MACE-MPA-0 (machine-learned potential) predicts that MgZn3 (P63/mmc) (remark: doubtful: the cell and its end members may not have kept one structure) has a mixing energy relative to Zn and Mg in the P63/mmc structure of -66.49 meV per atom.
GGA-PBE predicts that Mg7Zn (P-6m2, no. 187) (remark: doubtful: it includes the strain energy of another functional's geometry) has a mixing energy relative to Zn and Mg in the P63/mmc structure of 2.390 meV per atom.